DFT results

SrGaSbO5 (space group C2/c) was studied in DFT-r2SCAN (remark: elastically unstable), where its elastic constant (C44) equals 11.7 GPa, its elastic constant (C55) equals 85.1 GPa, its elastic constant (C66) equals 47.3 GPa, its elastic constant (C15) equals 58.9 GPa, its elastic constant (C25) equals 12.4 GPa and its elastic constant (C35) equals -10.3 GPa.
AgZrSnS4 (space group No. 74) was studied in DFT-r2SCAN, where its elastic constant (C44) equals 22.0 GPa, its elastic constant (C55) equals 31.8 GPa and its elastic constant (C66) equals 14.7 GPa.